gaseous TaF4(SMe), name: tetrafluoro(methanethiolato)tantalum
functional: ωB97X-D3(BJ)
largest angle subtended at Ta by F and S: 118 deg